Computed values

YCo3B2 in P6/mmm, on the lattice of ScCo3B2; r2SCAN meta-GGA; average nearest-neighbor distance: 2.159 Å; average of the 20 shortest interatomic distances from the Y site: 2.842 Å
intermetallic Fe₅Al₃ in No. 229; r2SCAN meta-GGA; mean atomic volume: 12.5 Å³ per atom